DFT results

With LDA, we obtain for dilithium disulfide (LiS) (space group #139) a volume per atom of 20 Å³/atom.